First-principles data

GGA-PBEsol predicts that Na2BiNbO6 [R3] has a lowest Γ-point phonon frequency excluding acoustic modes (imaginary reported as negative) of 57.96 cm⁻¹, an orientationally averaged electronic relative permittivity ε$_r$,∞ of 6.408 and a n$_{avg}$ (long-wavelength limit, mean over directions) of 2.531.
SevenNet-l3i5+D3(BJ) (machine-learned potential) gives F2 H2 In1 Li1 [R3m] a lowest Γ-point phonon frequency excluding acoustic modes (imaginary reported as negative) of -311.1 cm⁻¹.